RbPu4O12 [No. 2]
functional: r²SCAN+U
V/N: 17.9 Å³/atom